DFT results

[DFT (LDA)] monoclinic molybdenum ditelluride, nanosheet, 1 ML: cleavage energy E_cl = 0.24 J/m²
[DFT-PBEsol] CdNi3O4, nanosheet: N(E) within ~0.4 eV of E_F = 0.743 states/eV per atom, DOS spin polarization near E_F = -55.13 %, maximum spin magnetic moment on a single atom = 1.033 μB
[DFT (LDA)] trigonal Si3H (P-3m1): volume per atom = 17.2 A^3/atom
[DFT-PBE] C15 CaNi2 (Fd-3m), neutral missing Ni atom, periodic cell with 24 atoms: N(E) within ~0.4 eV of E_F = 0.790 states/eV per atom
[PET-OMat-S (machine-learned potential)] theta-TaN (P-6m2), (11-20) surface, 10.2 Å film: surface energy per unit area = 2.56 J/m²
[DFT-PBEsol] wurtzite-derived magnesium germanium nitride, (1 0 0) surface plane, 11.0 Å slab: electron affinity χ = 3.50 eV
[DFT-PBE] tetragonal ScTaCo2 (P4/mmm), neutral H at an interstitial site, periodic cell with 32 atoms: N(E) within ~0.4 eV of E_F = 0.829 states/eV per atom, DOS spin polarization near E_F = 17.22 %, total spin moment m_s of the cell = 14.35 μB, maximum spin magnetic moment on a single atom = 1.039 μB
[DFT-PBE] hexagonal Zr4ZnGeC2 (P-6m2), neutral missing C atom, periodic cell with 32 atoms: N(E) within ~0.4 eV of E_F = 0.556 states/eV per atom
[SevenNet-l3i5 (machine-learned potential)] cubic Hf3GeO8 (P-43m), neutral F at an interstitial site, 24-atom supercell, referenced to the pure elements: energy of formation = 0.67 eV
[hybrid DFT (HSE06)] cubic ordered Ba0.75Sr0.25S (Pm-3m): theoretical band-gap energy = 3.17 eV
[DFT (LDA)] CrWMo2As4I4, sheet: theoretical band-gap energy = 0.00 eV
[vdW-DF-cx] hcp gold, In at a substitutional site, 1 out of 36 (remark: doubtful: it includes the strain energy of another functional's geometry): energy of substitution = -0.32 eV
[DFT (r2SCAN)] monoclinic La3YO6 (Pm): lattice parameter a = 6.046 Å, cell length b = 3.878 Å, cell parameter along the c axis = 6.693 Å, angle β between the conventional lattice vectors a and c = 90.21 °
[DFT (LDA)] rock salt yttrium nitride (Fm-3m) (remark: doubtful): G_Hill = 132.1 GPa, VRH Young's modulus = 318.9 GPa, elastic stiffness constant C11 = 370.3 GPa, elastic stiffness constant C12 = 86.74 GPa, elastic stiffness constant C44 = 126.1 GPa, ν_H = 0.207
[rev-vdW-DF2] Hf2CN (C2): N(E) within ~0.4 eV of E_F = 0.215 states/eV per atom
[PET-OMat-S (machine-learned potential)] monoclinic bismuth antimonate (C2/c), neutral antisite Sb on the Bi sublattice, 36-atom supercell, referenced to the pure elements: energy of formation = -0.05 eV
[optB88-vdW] trigonal Cd6SSe3Te2 (P3m1), substitutional Br impurity at the Te site (site 2 of 2), 1 out of 6 (remark: doubtful: it includes the strain energy of another functional's geometry): energy of substitution = -0.35 eV
[rev-vdW-DF2] trigonal Ge2Sb2Se5 (P-3m1), nanosheet, 2 layers thick: cleavage energy E_cl = 0.32 J/m²
[DFT-PBE] Ti6Ir7Al16 (Fm-3m), Sn substituting for Al (9-fold site), 1 in 16: N(E) within ~0.4 eV of E_F = 0.433 states/eV per atom
[DFT-PBEsol] Nb5TeSeS2 (Cm): ρ_calc = 7.546 g/cm3, mean distance to the closest neighbouring atom = 2.545 Å, lattice parameter a = 13.59 Å, cell length b = 3.391 Å, cell parameter along the c axis = 9.422 Å, angle β between the conventional lattice vectors a and c = 131.8 °
[SevenNet-0 (machine-learned potential)] tetragonal iridium oxide (P4_2/mnm), (1 1 0) surface plane, 9.6 Å slab: surface energy per unit area = 0.95 J/m²
[LAK] Pb3S2Se (P-3m1), (11-20) surface, 4.2 Å film: ionization potential (IP) = 4.94 eV
[DFT (r2SCAN)] trigonal Ca2Ni5Zn5 (P-3m1): volume per atom = 14.9 A^3/atom
[DFT-PBEsol] MgSnSb2 (R3m), (11-20) surface, 9.3 Å film: mean distance to the closest neighbouring atom = 2.767 Å, vertical distance between the film's topmost and bottommost nuclei = 8.122 Å, shortest interatomic distance = 2.705 Å